Experiment gives WS2 (P63/mmc) a smallest direct gap of 1.98 eV (300 K, A exciton transition energy, exciton binding not added). With GGA-PBEsol, we obtain for WS2 [P63/mmc] a calculated direct band gap of 1.825 eV. Calculations on an ultrathin sheet of ordered MoS₀.₅Se₁.₅ [Pmn2₁] (2-layer-thick film) with HSE06@PBE yield a calculated Eg of 1.59 eV. With HSE06@PBE, we obtain for Ge₂SiN₄ [P2₁/m] a calculated direct band gap of 4.183 eV. Calculations on a (110)-oriented surface of TiMoRe₂ [Fm-3m] (d_slab = 6.6 Å) with GGA-PBE yield a density of states N(E) averaged over approximately EF ± 0.2 eV of 1.145 states/eV per atom.